First-principles data

(2×1) oxygen-covered W(110) surface (½ ML in threefold sites), reaction Ru(tmm)(CO)3 → C7H5O3Ru* + H* (by C-H scission, on the surface's metal atoms; Ru(tmm)(CO)3 = tricarbonyl(trimethylenemethane)ruthenium), 1.13 nm² cell, gas at 10 Pa; transition-state theory on rev-vdW-DF2//r2SCAN+rVV10 (remark: this method missed its lab check on sticking probabilities; a bond of the adsorbed molecule is much longer than in the gas; a lower, reacted state exists; a structure isn't fully relaxed; assumes that the H is carried off; the saddle may be that of another motion); log10 of the site-normalized net reaction rate in s⁻¹ at 150 °C, with competing channels neglected -3.8; log10 of the site-normalized net reaction rate in s⁻¹ at 250 °C, with competing channels neglected -3.3; log10 of the site-normalized net reaction rate in s⁻¹ at 350 °C, with competing channels neglected -2.9; log10 of the site-normalized net reaction rate in s⁻¹ at 450 °C, with competing channels neglected -2.6
a-SiO2 with an OH site density of 4.1 sites/nm², reaction O-H* + HfCl4 → O-HfCl3* + HCl at a full inhibitor layer of (dimethylamino)dimethyl(octyl)silane (bound by SiMe2(nOct)(NMe2) + H* → SiC10H23* + C2H7N; 2.8 per nm²), 1.45 nm² cell, gas at 10 Pa; transition-state theory on r2SCAN+rVV10 (remark: not checked against measurements; one patch of a glass that a learned potential made; the slab has a lower form; with estimated vibrations); Arrhenius activation energy at 250 °C, relative to the adsorbed state 2.03 eV; log10 of the frequency factor for reaction of the adsorbed molecule in s⁻¹ at 250 °C 11.6; common logarithm of the forward reaction rate coefficient (per second, from the adsorbed state) at 250 °C -7.9; decadic logarithm of the reverse reaction rate constant, k in s⁻¹, at 250 °C 12.0; log10 γ (γ = reaction probability per collision) at 250 °C -19.2
clean (0001) surface of ruthenium, reaction Cu(dmap)2 → C10H23CuN2O2* + H* (by C-H scission; Cu(dmap)2 = bis(1-dimethylamino-2-propoxo)copper), 1.57 nm² cell, gas at 10 Pa; transition-state theory on optB88-vdW//r2SCAN+rVV10 (remark: r2SCAN+rVV10 missed its lab check on sticking probabilities; assumes that the H is carried off; other bonds change too; the adsorbed molecule has a nearly broken bond); log10 of the site-normalized net reaction rate in s⁻¹ at 150 °C, with competing channels neglected 3.7; log10 of the site-normalized net reaction rate in s⁻¹ at 250 °C, with competing channels neglected 4.1; log10 of the site-normalized net reaction rate in s⁻¹ at 350 °C, with competing channels neglected 4.1; log10 of the site-normalized net reaction rate in s⁻¹ at 450 °C, with competing channels neglected 4.1
amorphous Ta2O5 with 4.7 OH per nm², carrying the product of O-H* + MoO2(acac)2 → O-MoO2(acac)* + Hacac, reaction MoO2(acac)* + H2 → MoHO(OH)(acac)*, 1.27 nm² cell; r2SCAN+rVV10 (remark: one patch of a glass that a learned potential made; the precursor's own reaction is doubtful; the reference surface relaxed to a lower form; the slab has a lower form); Bader charge of the reacting Mo atom at the transition state 2.75 e; Bader charge of the reacting O atom at the transition state -0.95 e
clean (111) surface of platinum, reaction Ru(tmm)(CO)3 → Ru(tmm)(CO)2* + CO* (Ru(tmm)(CO)3 = tricarbonyl(trimethylenemethane)ruthenium) at a full inhibitor layer of butylphosphonic acid (bound by BuPO3H2 → PC4H10O3* + ½ H2; 4.8 per nm²), less one molecule per cell,, 1.67 nm² cell; r2SCAN+rVV10 (remark: not checked against measurements; the reference layer relaxed to a lower form; the top may be a constrained point on the way into the layer); ETS − E(separated reactants) 0.97 eV; transition-state destabilization by the inhibitor (positive if raised), inhibited minus uninhibited surface at their respective best sites 4.67 eV
amorphous WO3 with 4.1 OH per nm² (a model of tungsten's native oxide), reaction Si(nPr)(OMe)3 → Si(nPr)(OMe)2* + OMe* (Si(nPr)(OMe)3 = trimethoxy(propyl)silane), 1.46 nm² cell, gas at 10 Pa; transition-state theory on rev-vdW-DF2//r2SCAN+rVV10 (remark: this method missed its lab check on sticking probabilities; a higher saddle may lie on the way; an unconfirmed saddle; from a constrained structure, not a true saddle; one patch of a glass that a learned potential made; the product can fall back, so it assumes a further step that takes 1 s; with estimated vibrations); log10 of the site-normalized net reaction rate in s⁻¹ at 150 °C, with competing channels neglected -5.6; log10 of the site-normalized net reaction rate in s⁻¹ at 250 °C, with competing channels neglected -8.0; log10 of the site-normalized net reaction rate in s⁻¹ at 350 °C, with competing channels neglected -9.7; log10 of the site-normalized net reaction rate in s⁻¹ at 450 °C, with competing channels neglected -10.9
amorphous HfO2 with 6.7 F per nm², MoCl5 adsorbed, 1.19 nm² cell, gas at 10 Pa; transition-state theory on HSE06-D3(BJ)//r2SCAN+rVV10 (remark: not checked against measurements; one patch of a glass that a learned potential made; the slab has a lower form); log10 of the equilibrium site occupancy (fraction of sites) by the intact molecule at 250 °C, neglecting reactions 0.0
GaN(0001), with OH on three in four of the top Ga atoms and H2O on the rest, HfCl4 adsorbed, 1.05 nm² cell; transition-state theory on r2SCAN+rVV10 (remark: not checked against measurements; includes a surface proton's move; the polar slab has an unscreened field; the slab has a lower form); Arrhenius desorption activation energy of the intact molecule at 250 °C 2.02 eV; log10 of the attempt frequency for molecular desorption in s⁻¹ at 250 °C 18.9; log10 of the rate constant for non-dissociative desorption in s⁻¹ at 150 °C -5.2; log10 of the rate constant for non-dissociative desorption in s⁻¹ at 250 °C -0.6; log10 of the rate constant for non-dissociative desorption in s⁻¹ at 350 °C 2.5; log10 of the rate constant for non-dissociative desorption in s⁻¹ at 450 °C 4.7
distorted cubic TaN(100), bare, reaction [C5H14NSi]* + HfCl4 → Cl* + [C5H14NSi]HfCl3* at a full inhibitor layer of (dimethylamino)trimethylsilane (bound by SiMe3(NMe2) → SiC5H14N* + ½ H2; 1.9 per nm²), 1.54 nm² cell, gas at 10 Pa; transition-state theory on r2SCAN+rVV10 (remark: not checked against measurements; an upper limit; from a constrained structure, not a true saddle; its electronic state is in doubt; other bonds change too; the final products' energy is unknown; the ideal slab's distortion is peculiar to this cell; the true top may be higher; with estimated vibrations); log10 of the site-normalized net reaction rate in s⁻¹ at 150 °C, with competing channels neglected -39.3; log10 of the site-normalized net reaction rate in s⁻¹ at 250 °C, with competing channels neglected -29.3; log10 of the site-normalized net reaction rate in s⁻¹ at 350 °C, with competing channels neglected -22.5
bare (100) face of TiN, reaction Y(MeCp)3 → C18H20Y* + H* (by C-H scission, on the surface's metal atoms; Y(MeCp)3 = tris(methylcyclopentadienyl)yttrium) at a full inhibitor layer of aniline (bound by aniline → C6H6N* + ½ H2; 4.5 per nm²), less one molecule per cell,, 1.78 nm² cell; r2SCAN+rVV10 (remark: not checked against measurements; other bonds change too); adsorbed-product state energy with respect to the isolated reactants 0.78 eV
a-Si3N4 with 4.3 NH2/nm² and 4.3 NH/nm², reaction [C2H4S2]H* + Hf(NMe2)4 → [C2H4S2]Hf(NMe2)3* + HNMe2 (Hf(NMe2)4 = tetrakis(dimethylamido)hafnium) at a full inhibitor layer of 1,2-ethanedithiol (bound by ethanedithiol + NH2* → C2H5S2* + NH3; 3.4 per nm²), less one molecule per cell,, 1.16 nm² cell; r2SCAN+rVV10 (remark: not checked against measurements; its edge-sharing tetrahedra may be unusually reactive; one patch of a glass that a learned potential made; the reference layer relaxed to a lower form; the slab has a lower form); ETS − E(separated reactants) -0.75 eV; activation barrier relative to the adsorbed state 0.22 eV; adsorbed-product state energy with respect to the isolated reactants -1.66 eV; overall energy change of reaction from isolated reactants to isolated products -1.09 eV
clean (110) surface of molybdenum, reaction MoO2Cl2 → MoO2Cl2* (between the inhibitors) at a full inhibitor layer of butanethiol (bound by BuSH → C4H9S* + ½ H2; 5.9 per nm²), less one molecule per cell,, 1.54 nm² cell, gas at 10 Pa; transition-state theory on r2SCAN+rVV10 (remark: not checked against measurements; from a constrained structure, not a true saddle; the adsorbed precursor is ionized, so this holds only at about one per cell; the top may be a constrained point on the way into the layer; with estimated vibrations); log10 of the site-normalized net reaction rate in s⁻¹ at 250 °C, with competing channels neglected 3.9; log10 of the site-normalized net reaction rate in s⁻¹ at 400 °C, with competing channels neglected 3.1; log10 of the site-normalized net reaction rate in s⁻¹ at 550 °C, with competing channels neglected 2.6
bare Cu(111), reaction Ru(tmm)(CO)3 → Ru(CO)3* + tmm* (Ru(tmm)(CO)3 = tricarbonyl(trimethylenemethane)ruthenium) at a full inhibitor layer of isopropanol (bound by iPrOH → C3H7O* + ½ H2; 3.4 per nm²), less one molecule per cell,, 1.48 nm² cell, gas at 10 Pa; transition-state theory on optB88-vdW//r2SCAN+rVV10 (remark: not checked against measurements; from a constrained structure, not a true saddle; the inhibitors move aside, over an unknown barrier; the top may be a constrained point on the way into the layer; with estimated vibrations); common logarithm of the forward reaction rate coefficient (per second, from the adsorbed state) at 250 °C 10.2; decadic logarithm of the reverse reaction rate constant, k in s⁻¹, at 250 °C 7.5; log10 of the one-way (forward) rate per site in s⁻¹ at 250 °C, with no reverse reaction -3.9
clean Ru(0001) compared with amorphous Ta2O5 with an OH density of 4.7 nm⁻², initial uptake of (2,4-dimethylpentadienyl)(ethylcyclopentadienyl)ruthenium with no inhibitor, precursor at 10 Pa; transition-state theory on optB88-vdW//r2SCAN+rVV10 (no better than guessing on published processes) (remark: r2SCAN+rVV10 missed its lab check on sticking probabilities; first steps on ideal surfaces, not a film's selectivity; one patch of a glass that a learned potential made; the limits are for a further step that takes 1 s or no time; the slab has a lower form; this approach missed its lab check on selectivity; uptake on Ru(0001) may be too high; uptake on Ta2O5 may be too low); upper estimate of log10 of the uptake rate on Ru(0001) relative to Ta2O5 at 150 °C 5.6
clean (0001) surface of cobalt, reaction CoCp(CO)2 → Co(C5H5)(CO)* + CO* (CoCp(CO)2 = dicarbonyl(cyclopentadienyl)cobalt) at a full inhibitor layer of aniline (bound by aniline → C6H6N* + ½ H2; 2.0 per nm²), 1.47 nm² cell, gas at 10 Pa; transition-state theory on rev-vdW-DF2//r2SCAN+rVV10 (remark: not checked against measurements; from a constrained structure, not a true saddle; the inhibitors move aside, over an unknown barrier; the top may be a constrained point on the way into the layer; with estimated vibrations); Arrhenius activation energy at 250 °C, relative to the adsorbed state 0.43 eV; common logarithm of the forward reaction rate coefficient (per second, from the adsorbed state) at 250 °C 7.9; decadic logarithm of the reverse reaction rate constant, k in s⁻¹, at 250 °C -8.6; log10 γ (γ = reaction probability per collision) at 250 °C -3.5
Ge(100) (2×1) reconstructed surface with every dimer atom capped by one H, reaction MoO2Cl2 → MoO2Cl* + Cl*, 1.28 nm² cell, gas at 10 Pa; transition-state theory on rev-vdW-DF2//r2SCAN+rVV10 (remark: this method missed its lab check on sticking probabilities; a lower path may exist; the product can fall back, so it assumes a further step that takes 1 s; with estimated vibrations); log10 of the site-normalized net reaction rate in s⁻¹ at 150 °C, with competing channels neglected -15.6; log10 of the site-normalized net reaction rate in s⁻¹ at 250 °C, with competing channels neglected -15.1; log10 of the site-normalized net reaction rate in s⁻¹ at 350 °C, with competing channels neglected -14.9; log10 of the site-normalized net reaction rate in s⁻¹ at 450 °C, with competing channels neglected -14.6
hydroxylated rutile SnO2(110), with 4.7 terminal OH and 4.7 bridging OH per nm², reaction Ru(dmbd)(CO)3 → Ru(dmbd)(CO)2* + CO (Ru(dmbd)(CO)3 = tricarbonyl(2,3-dimethylbutadiene)ruthenium), 1.29 nm² cell; r2SCAN+rVV10 (remark: this method missed its lab check on barriers; sensitive to the slab's thickness); activation barrier relative to the adsorbed state 1.43 eV; ETS − E(separated reactants) 0.77 eV
clean (111) surface of iridium, reaction Ru(EtCp)2 → Ru(EtCp)* + EtCp* (Ru(EtCp)2 = bis(ethylcyclopentadienyl)ruthenium) at a full inhibitor layer of aniline (bound by aniline → aniline*; 1.3 per nm²), less one molecule per cell,, 1.59 nm² cell; rev-vdW-DF2//r2SCAN+rVV10 (remark: not checked against measurements); adsorbed-product state energy with respect to the isolated reactants -2.62 eV
bare C54 TiSi2(001) surface, reaction Ru(PhEt)(Et-chd) → C16H21Ru* + H* (by C-H scission, with further changes of bonds; Ru(PhEt)(Et-chd) = (1-ethyl-1,4-cyclohexadiene)(ethylbenzene)ruthenium), 1.57 nm² cell, gas at 10 Pa; transition-state theory on r2SCAN+rVV10 (remark: this method missed its lab check on sticking probabilities; a lower path may exist; crowded by its periodic images; other bonds change too; the adsorbed molecule has a nearly broken bond; the slab has a lower form); Arrhenius activation energy at 250 °C, relative to the adsorbed state 0.63 eV; log10 of the frequency factor for reaction of the adsorbed molecule in s⁻¹ at 250 °C 12.0; common logarithm of the forward reaction rate coefficient (per second, from the adsorbed state) at 250 °C 5.9
(0001) surface of wurtzite CoO bearing 5.7 bridging OH groups per square nanometre, representing cobalt native oxide, reaction Ru(tmm)(CO)3 → Ru(tmm)(CO)2* + CO (Ru(tmm)(CO)3 = tricarbonyl(trimethylenemethane)ruthenium) at a full inhibitor layer of (dimethylamino)trimethylsilane (bound by SiMe3(NMe2) + H* → SiC3H9* + C2H7N; 2.8 per nm²), less one molecule per cell,, 1.40 nm² cell; optB88-vdW//r2SCAN+rVV10 (remark: not checked against measurements; this method nearly closes the oxide's gap); ETS − E(separated reactants) 0.80 eV; activation barrier relative to the adsorbed state 1.76 eV; transition-state destabilization by the inhibitor (positive if raised), inhibited minus uninhibited surface at their respective best sites 0.17 eV; adsorbed-product state energy with respect to the isolated reactants 0.44 eV; overall energy change of reaction from isolated reactants to isolated products 0.40 eV
a-Al2O3 with an OH site density of 7.2 sites/nm², reaction O-H* + InMe3 → O-InMe2* + CH4 (InMe3 = trimethylindium) at a full inhibitor layer of (dimethylamino)trimethylsilane (bound by SiMe3(NMe2) + H* → SiC3H9* + C2H7N; 2.7 per nm²), 1.11 nm² cell; rev-vdW-DF2//r2SCAN+rVV10 (remark: not checked against measurements; one patch of a glass that a learned potential made; the slab has a lower form); adsorbed-product state energy with respect to the isolated reactants -1.74 eV
Si(100)(2×1) saturated with one NH2/H pair per dimer (all NH2 on one side of the row), reaction MoO2Cl2 → MoOCl2* + O*, 1.18 nm² cell, gas at 10 Pa; transition-state theory on HSE06-D3(BJ)//r2SCAN+rVV10 (remark: r2SCAN+rVV10 missed its lab check on sticking probabilities; an approximate top, which may be no true saddle; its electronic state is in doubt; with estimated vibrations); log10 of the site-normalized net reaction rate in s⁻¹ at 150 °C, with competing channels neglected 4.3; log10 of the site-normalized net reaction rate in s⁻¹ at 250 °C, with competing channels neglected 4.1; log10 of the site-normalized net reaction rate in s⁻¹ at 350 °C, with competing channels neglected 3.6; log10 of the site-normalized net reaction rate in s⁻¹ at 450 °C, with competing channels neglected 2.9
bare Cu(111) versus amorphous Si2N2O with 1.7 NH2, 3.4 OH and 3.4 NH per nm², initial uptake of methoxo(methyl)bis(methylcyclopentadienyl)hafnium with no inhibitor, precursor at 10 Pa; transition-state theory on r2SCAN+rVV10 (no better than guessing on published processes) (remark: this method missed its lab check on sticking probabilities; first steps on ideal surfaces, not a film's selectivity; one patch of a glass that a learned potential made; the limits are for a further step that takes 1 s or no time; the slab has a lower form; this approach missed its lab check on selectivity; uptake on Cu(111) may be too high); lower bound on log10(r_uptake on Cu(111) / r_uptake on Si2N2O) at 150 °C -3.2; lower bound on log10(r_uptake on Cu(111) / r_uptake on Si2N2O) at 250 °C -2.8; lower bound on log10(r_uptake on Cu(111) / r_uptake on Si2N2O) at 350 °C -2.2; upper estimate of log10 of the uptake rate on Cu(111) relative to Si2N2O at 150 °C 2.0; upper estimate of log10 of the uptake rate on Cu(111) relative to Si2N2O at 250 °C 2.2; upper estimate of log10 of the uptake rate on Cu(111) relative to Si2N2O at 350 °C 2.0
bare NiSi(010), in the setting Pnma, whose b is the shortest axis, reaction MoO2Cl2 → MoO2Cl2* (between the inhibitors) at a full inhibitor layer of butanethiol (bound by BuSH → C4H9S* + H*; 4.4 per nm²), less one molecule per cell,, 1.13 nm² cell, gas at 10 Pa; transition-state theory on optB88-vdW//r2SCAN+rVV10 (remark: not checked against measurements; from a constrained structure, not a true saddle; other bonds change too; the reference layer relaxed to a lower form; the slab has a lower form; the top may be a constrained point on the way into the layer; with estimated vibrations); log10 of the site-normalized net reaction rate in s⁻¹ at 250 °C, with competing channels neglected 1.8; log10 of the site-normalized net reaction rate in s⁻¹ at 400 °C, with competing channels neglected 0.7; log10 of the site-normalized net reaction rate in s⁻¹ at 550 °C, with competing channels neglected -2.0
a-MoO3 with 4.1 OH/nm² (Mo native oxide model), reaction O-H* + HfCl4 → O-HfCl3* + HCl at a full inhibitor layer of pyridine (bound by pyridine → C5H4N* + H*; 2.0 per nm²), less one molecule per cell,, 1.46 nm² cell; r2SCAN+rVV10 (remark: not checked against measurements; one patch of a glass that a learned potential made); overall energy change of reaction from isolated reactants to isolated products -0.88 eV